| Compound | System | Theory | Remark | Result |
|---|---|---|---|---|
| chlorinated (-111) face of monoclinic-phase HfO₂ with 2.3 singly coordinated and 6.9 bridging Cl ligands per nm² | reaction Cl* + aniline → NHPh* + HCl, cell footprint 1.31 nm², gas pressure set to 10 Pa | transition-state theory on rev-vdW-DF2//r2SCAN+rVV10 | this method missed its lab check on sticking probabilities; a lower path may exist; includes the strain of a crowded layer; the saddle may be that of another motion | common logarithm of the net per-site reaction rate in s⁻¹ at 150 °C, competition from other reactions ignored -13.2; common logarithm of the net per-site reaction rate in s⁻¹ at 250 °C, competition from other reactions ignored -11.0; common logarithm of the net per-site reaction rate in s⁻¹ at 350 °C, competition from other reactions ignored -9.5; common logarithm of the net per-site reaction rate in s⁻¹ at 450 °C, competition from other reactions ignored -8.4 |
| W (110), bare | Mo(CO)6 adsorbed on a full inhibitor layer of (dimethylamino)dimethyl(octyl)silane (bound by SiMe2(nOct)(NMe2) → SiC11H26N* + CH3*; 1.3 per nm²), less one molecule per cell,, in-plane cell area 1.48 nm² | transition-state theory on r2SCAN+rVV10 | not checked against measurements; with estimated vibrations | log10 of the molecular desorption rate constant in s⁻¹ at 150 °C 11.6 |
| Cu (111), bare | reaction AlHMe2 → AlHMe* + Me* (AlHMe2 = hydridodimethylaluminium) at a full inhibitor layer of butanethiol (bound by BuSH → C4H9S* + ½ H2; 6.1 per nm²), cell footprint 1.48 nm², gas pressure set to 10 Pa | transition-state theory on rev-vdW-DF2//r2SCAN+rVV10 | not checked against measurements; from a constrained structure, not a true saddle; the inhibitors move aside, over an unknown barrier; the top may be a constrained point on the way into the layer; with estimated vibrations | log k (base 10, k in s⁻¹) for the surface reaction from the adsorbed state at 250 °C -7.3 |
| amorphous SiO₂ with 4.1 OH/nm² | reaction O-[C10H23Si]* + Ru(EtCp)2 → O-Ru(EtCp)* + [C10H23Si]EtCp (Ru(EtCp)2 = bis(ethylcyclopentadienyl)ruthenium) at a full inhibitor layer of (dimethylamino)dimethyl(octyl)silane (bound by SiMe2(nOct)(NMe2) + H* → SiC10H23* + C2H7N; 2.8 per nm²), cell footprint 1.45 nm², gas pressure set to 10 Pa | transition-state theory on ωB97M-V//r2SCAN+rVV10 | not checked against measurements; a structure isn't fully relaxed; from a constrained structure, not a true saddle; one patch of a glass that a learned potential made; the final products' energy is unknown; the slab has a lower form; with estimated vibrations | common logarithm of the net per-site reaction rate in s⁻¹ at 150 °C, competition from other reactions ignored -56.3; common logarithm of the net per-site reaction rate in s⁻¹ at 250 °C, competition from other reactions ignored -46.1; common logarithm of the net per-site reaction rate in s⁻¹ at 350 °C, competition from other reactions ignored -39.2 |
| Ru (0001), bare | reaction Ru(tmm)(CO)3 → Ru(tmm)(CO)2* + CO* (Ru(tmm)(CO)3 = tricarbonyl(trimethylenemethane)ruthenium) at a full inhibitor layer of benzenethiol (bound by PhSH → C6H5S* + ½ H2; 1.9 per nm²), less one molecule per cell,, in-plane cell area 1.57 nm² | r2SCAN+rVV10 | an unconfirmed saddle; the inhibitors move aside, over an unknown barrier | shorter active Ru-C distance in the transition state 1.99 Å; transition-state Ru-C distance of the reacting pairs, longer of the two 2.55 Å; interatomic distance of the reacting Ru–Ru pair in the TS geometry 2.80 Å |
| amorphous MoO3 with 4.1 OH per nm² (a model of molybdenum's native oxide), carrying the product of O-H* + MoCl5 → O-MoCl4* + HCl (with that O pulled off the surface) | reaction MoOCl4* + H2 → MoHCl4(OH)*, in-plane cell area 1.46 nm² | r2SCAN+rVV10 | not checked against measurements; from a constrained structure, not a true saddle; one patch of a glass that a learned potential made; the precursor's own reaction is doubtful | transition-state energy relative to the separated reactants 2.12 eV |
| bare C54-TiSi2(001) | reaction Ru(C6H6)(chd) → C12H13Ru* + H* (by C-H scission; Ru(C6H6)(chd) = (benzene)(1,3-cyclohexadiene)ruthenium), 1.57 nm² cell | r2SCAN+rVV10 | the slab has a lower form | Bader charge on the reacting Ti atom in the transition state 1.39 e; Bader charge on the reacting C atom in the transition state -0.41 e; Bader charge on the reacting H atom in the transition state -0.40 e |
| bare TiN(100) | bis(1-dimethylamino-2-propoxo)copper adsorbed, 1.78 nm² cell | rev-vdW-DF2//r2SCAN+rVV10 | not checked against measurements; the adsorbed molecule has a nearly broken bond | molecular ΔE_ads (negative for binding) -4.01 eV |